monoclinic Al1 Cs1 Te2 (#5), point defect I_Te (4-fold site), 1 in 16; HLE17; net spin moment of the cell 1 μB; largest spin moment on one atom 0.235 μB
orthorhombic Hg2 In1 Rb1 Te4 (#23); PET-MAD-S 1.6 (machine-learned potential); bulk modulus 14 GPa
orthorhombic C2 F3 La3 O9 Si1 (#38); SevenNet-l3i5 (machine-learned potential); formation energy -2.85 eV/atom
cubic F6 Fe1 Y1 (#225); DFT-PBEsol; largest spin moment on one atom 4.074 μB